Simulation summary

Cs2CaPaSe4 in P2/m; r²SCAN+rVV10; Pa–Se nearest-neighbor distance 2.84 Å; Ca–Se nearest-neighbor distance 2.98 Å; Cs–Se nearest-neighbor distance 3.54 Å
LaSnF₅ in C2/c, monoclinic; r²SCAN; Sn–F nearest-neighbor distance 2.10 Å; La–F nearest-neighbor distance 2.31 Å
Nb₆Mo₅Al in Immm, orthorhombic; r²SCAN; Nb–Mo nearest-neighbor distance 2.75 Å; Nb–Al nearest-neighbor distance 2.82 Å
TaMnCoGa in F-43m, cubic; r²SCAN; Mn–Ga nearest-neighbor distance 2.55 Å; Ta–Co nearest-neighbor distance 2.55 Å
KAg₃Mn(CN)₆ in P312, trigonal; r²SCAN; C–N nearest-neighbor distance 1.16 Å; Ag–C nearest-neighbor distance 2.04 Å; Mn–N nearest-neighbor distance 2.21 Å; K–N nearest-neighbor distance 2.87 Å
CaLa₃O₄Se₃ in Amm2, orthorhombic; r²SCAN; La–O nearest-neighbor distance 2.26 Å; Ca–O nearest-neighbor distance 2.31 Å; NN Se–Se separation 2.72 Å
Ba₆IrF in R-3, rhombohedral; r²SCAN; Ba–Ir nearest-neighbor distance 3.05 Å; Ba–F nearest-neighbor distance 3.07 Å
NaPb₂PuBr₈ in P-1, triclinic; r²SCAN+rVV10; Pu–Br nearest-neighbor distance 2.87 Å; Pb–Br nearest-neighbor distance 2.93 Å; Na–Br nearest-neighbor distance 2.94 Å
Ba₂DyCu₃O₇ in Pmmm, orthorhombic; r²SCAN; Cu–O nearest-neighbor distance 1.85 Å; Dy–O nearest-neighbor distance 2.38 Å; Ba–O nearest-neighbor distance 2.73 Å
Sr₂CdPtO₆ in P2₁/c, monoclinic; r²SCAN; Pt–O nearest-neighbor distance 1.95 Å; Cd–O nearest-neighbor distance 2.23 Å; Sr–O nearest-neighbor distance 2.48 Å
SrIrGe₂ in Cmcm, orthorhombic; r²SCAN; Ir–Ge nearest-neighbor distance 2.42 Å; Sr–Ge nearest-neighbor distance 3.27 Å
Cu₆TiMoSe₈ in P-42m, tetragonal; r²SCAN; Cu–Se nearest-neighbor distance 2.40 Å; Mo–Se nearest-neighbor distance 2.40 Å; Ti–Se nearest-neighbor distance 2.43 Å